First-principles data

ErSb on α-Ga2O3(0001) by DFT-r2SCAN -> areal energy density of the interface -3.39 J/m²